crystal	case	functional	remark	Zn 1s binding energy shift in the initial-state approximation, relative to the Zn mean in the pristine film [eV]	initial-state contribution to the Zn 1s binding energy shift, referenced to the same atom with no defect present [eV]
a-Ga-Zn-O (cation ratio Ga:Zn = 1:5)	Zn atom (bonded to 4 O; 3.12 Å from the defect) at an O vacancy (charge 0; the missing O was bonded to 2 Ga and 1 Zn; nearest metals Ga at 1.3 Å, Ga at 1.5 Å, Zn at 2.6 Å, Zn at 3.1 Å and Zn at 3.1 Å)	r²SCAN	not checked against measurements; a learned potential made the glass; with the core hole its sign may differ	-0.12	-0.13
a-In-Zn-O (cation ratio In:Zn = 1:5)	Zn atom (bonded to 4 O; 3.21 Å from the defect) at an O vacancy (charge 0; the missing O was bonded to 2 In and 2 Zn; nearest metals In at 1.7 Å, Zn at 1.9 Å, Zn at 2.1 Å, In at 2.9 Å and Zn at 3.2 Å)	r²SCAN	not checked against measurements; a learned potential made the glass; it may ionize in a larger cell; with the core hole its sign may differ	0.25	-0.24
a-In-Zn-O (cation ratio In:Zn = 1:3)	Zn atom (with a share of the trapped electrons; neighbours O at 1.93, 1.95 and 2.08 Å; nearest metal Zn at 2.44 Å; 1.69 Å from the defect) at an O vacancy with one H 3.7 Å away (charge -1; as H on metal; the missing O was bonded to 4 Zn; the metals nearest to the vacant site are Zn at 1.3 Å, Zn at 1.7 Å, Zn at 1.7 Å, Zn at 2.8 Å and In at 3.3 Å)	r²SCAN	not checked against measurements; a learned potential made the glass; it may ionize in a larger cell; metals trap two of the electrons, and in HSE06 such forms are almost never as stable as charge +1; includes a lasting rearrangement of the glass; without the cell's charged background, about 0.2 eV higher per unit of positive charge; with the core hole its sign may differ	0.50	0.58